{"compound": "LaCu2Sb2S2O4", "space_group": "I4/mmm", "system": "neutral Sb vacancy (VSb), 44-atom cell, from the pure elements", "method": "DFT-LDA", "remark": "doubtful: it includes the strain energy of another functional's geometry", "defect formation energy [eV]": 2.88}
{"compound": "Sr3SeF3", "space_group": "R-3", "method": "SG4", "calculated widest gap near the Fermi level [eV]": 1.866, "calculated gap between filled and empty levels [eV]": 0.851}
{"compound": "VRh5", "space_group": "Cmmm", "method": "GGA-PBEsol", "lowest optical phonon at the zone centre (negative if imaginary) [cm⁻¹]": 146.1}
{"compound": "V3WRu2", "space_group": "Cmmm", "method": "r2SCAN meta-GGA", "volume [Å³/atom]": 13.7}
{"compound": "HfPd6In", "space_group": "P4/mmm", "system": "neutral In vacancy (VIn), 32-atom cell", "method": "SOGGA", "density of states within about 0.4 eV of the Fermi level [states/eV per atom]": 0.682}
{"compound": "W2S3Se", "space_group": "Cm", "system": "2D sheet, 2 layers", "method": "rev-vdW-DF2", "calculated smallest direct gap [eV]": 1.346}
{"compound": "PdIn(1 0 0) surface", "space_group": "C2/m", "system": "6.6 Å film", "experimental value": "bulk PdIn (B2, Pm-3m): band gap = 0 eV (a metal, no gap)", "method": "GGA-PBEsol", "calculated band gap [eV]": 0.00}
{"compound": "BeAs2", "space_group": "C2/c", "method": "HSE06 hybrid DFT", "remark": "doubtful: it includes the strain energy of another functional's geometry", "energy of formation [eV/atom]": -0.27}
{"compound": "Cr3GaN", "space_group": "R-3m", "system": "Si substituting for Ga, 1 in 7", "method": "r²SCAN+SOC", "density of states within about 0.4 eV of the Fermi level [states/eV per atom]": 0.910}
{"compound": "Pt3Cu2(10-10) surface", "space_group": "P-3m1", "system": "4.7 Å film", "method": "HSE06 hybrid DFT", "remark": "doubtful: it includes the strain energy of another functional's geometry", "surface energy [J/m2]": 2.10}
{"compound": "Ru6Cu2IrCo6", "space_group": "Cm", "method": "HSE06 hybrid DFT", "remark": "not the ground state", "net moment [μB/atom]": 1.32}
{"compound": "Ba2Pd3Ga4Sn", "space_group": "C222", "system": "La substituting for Ba (LaBa), 1 in 6", "method": "GGA-PBEsol", "density of states within about 0.4 eV of the Fermi level [states/eV per atom]": 0.545}
{"compound": "AgCu2PS4", "space_group": "Pmn2_1", "system": "Sn substituting for S (SnS) (site 1 of 3), 1 in 16", "method": "HSE06 hybrid DFT", "calculated widest gap near the Fermi level [eV]": 0.685, "calculated gap between filled and empty levels [eV]": 0.527}
{"compound": "CsCoF3", "space_group": "P63/mmc", "system": "(11-20) surface, 9.3 Å film", "method": "HSE06 hybrid DFT", "mean distance to the nearest neighbour [Å]": 2.223, "distance between the film's outermost nuclei [Å]": 8.737, "shortest distance between two atoms [Å]": 2.000}
{"compound": "AgHS", "space_group": "Aem2", "method": "r²SCAN+D3(BJ)", "volume [Å³/atom]": 18.1}
{"compound": "Y4AsSe3", "space_group": "Pm-3m", "system": "Gd substituting for Y (GdY) (next to 2 As and 4 Se), 1 in 16", "method": "GGA-PBEsol", "substitution energy [eV]": -0.11}
{"compound": "CoNi2Cu3", "space_group": "Pm", "method": "HSE06 hybrid DFT", "density of states within about 0.4 eV of the Fermi level [states/eV per atom]": 0.288, "spin polarisation near the Fermi level [%]": -25.47, "largest spin moment on one atom [μB]": 2.191}
{"compound": "CrAlSe3", "space_group": "Cmc2_1", "system": "2D sheet, 2 layers", "method": "HSE06 hybrid DFT", "largest spin moment on one atom [μB]": 3.177}
{"compound": "Li2ZnGeS4", "space_group": "Pc", "experimental value": "band gap = 3.49 eV (β, monoclinic)", "method": "r²SCAN+rVV10", "calculated widest gap near the Fermi level [eV]": 3.148, "calculated gap between filled and empty levels [eV]": 3.148}
{"compound": "Mg2Zn8Se2Te3S5", "space_group": "Pm", "method": "GGA-PBEsol", "mean distance from Te to its 4 nearest neighbours [Å]": 2.594, "mean distance from S to its 4 nearest neighbours [Å]": 2.392}
{"compound": "bismuth oxyselenide(1 0 0) surface", "space_group": "C2/c", "system": "12.4 Å film", "method": "BEEF-vdW", "remark": "doubtful: it includes the strain energy of another functional's geometry", "surface energy [J/m2]": 0.23}
{"compound": "Y2SnC", "space_group": "R-3m", "system": "neutral H in an interstitial position (H_i), 28-atom cell", "method": "HSE06 hybrid DFT", "density of states within about 0.4 eV of the Fermi level [states/eV per atom]": 0.259}
{"compound": "TiNiSi", "space_group": "P-62m", "system": "neutral Si vacancy (VSi) (next to 6 Ni and 3 Ti), 27-atom cell", "method": "HSEsol", "density of states within about 0.4 eV of the Fermi level [states/eV per atom]": 0.410}
{"compound": "CuTiGe", "space_group": "I4/mmm", "method": "SG4", "density of states within about 0.4 eV of the Fermi level [states/eV per atom]": 0.435}